calcium thioaluminate (Fd-3m, No. 227) by r²SCAN+rVV10 -> net spin moment 0.00 μB/atom
Ba2P7I (P21/m, No. 11) by an optimally tuned hybrid (PBE-based, with a spin-orbit correction) -> offset of the lowest direct gap above the band gap, calculated with the optimally tuned hybrid 0.25 eV
NpGe3 (P4/mmm), (111) surface by RPBE -> RPBE ΔE_ads(*H) 0.24 eV, energy of adsorption of CO (GGA-RPBE) -0.69 eV, RPBE adsorption energy difference ΔE_H − ΔE_CO 0.94 eV
ZrSn2O6 (Pnnm, No. 58) by DFT-r2SCAN -> net spin moment 0.00 μB/atom
NiCuH (P4/mmm, No. 123) by r²SCAN+rVV10 -> net spin moment 0.00 μB/atom
Ge primary knock-on atom in Ge under +1% strain by VASP (LDA) -> Ed 7.35 eV, barrier for return to the original site 0.638 eV, volume change due to lattice relaxation around the pair -2.88 Å3
(331)-oriented fluorite-type lanthanum dihydride surface by DFT-PBE -> work function Φ 2.02 eV
Ca3O2(OH)2 (R-3m, No. 166) by an optimally tuned hybrid -> computed energy gap 7.17 eV
Th3P4 (I-43d), (310) surface by DFT-r2SCAN (remark: may be polar) -> E_surf 1.31 J m⁻²
NV⁻ in 3C-SiC, 3.6% ¹³C and 0.5% ²⁹Si by r²SCAN with broken-symmetry determinants -> singlet–triplet gap (ES − ET) 0.20 eV
LaGaBr6 (P2, No. 3) by DFT-HSE06 -> formation energy per atom -1.54 eV atom⁻¹
orthorhombic osmium diboride (Pmmn, No. 59) by r²SCAN+rVV10 -> net spin moment 0.00 μB/atom